| Formula | Case | Functional | Remark | Result |
|---|---|---|---|---|
| freestanding (001)-oriented antipolar Pbca ZrO₂ thin film with a thickness of 6 cation layers | indices based on a 10.1 × 5.3 × 5.1 Å unit cell, -3% in-plane biaxial strain, no adsorbates | PBEsol on r2SCAN+rVV10 geometries | not checked against measurements | surface energy σ (mean of both faces, relative to the equally strained crystal) 1.7 J m⁻²; total energy referenced to the zero-strain bulk monoclinic phase (space group P21/c) 551.4 meV per cation; parent-crystal energy at the film's strain, referenced to the bulk monoclinic P21/c phase at zero strain 116.4 meV per cation; unsigned vacuum potential jump ΔV_vac between opposite faces 0.00 eV |
| slab model of the orthorhombic Pca21 HfO₂ (110) surface (free-standing, 8 cation layers) | top and bottom surfaces each with 3 adsorbed HCl per 36 Å² cell, polar direction c | PBEsol on r2SCAN+rVV10 geometries | not checked against measurements | surface energy σ (mean of both faces, relative to the crystal and free HCl at 0 K) -0.3 J m⁻²; E − E_ref (ref.: bulk monoclinic P21/c with isolated HCl at 0 K) -32.6 meV per cation; polymorph energy of the bulk from which the slab was cut, measured from the monoclinic (P21/c) bulk 60.0 meV per cation; adsorption energy per HCl relative to the bare film (negative if favorable) -1.524 eV |